monoclinic B2PN (space group Pm); HSE06 hybrid DFT; calculated energy band gap: 2.3 eV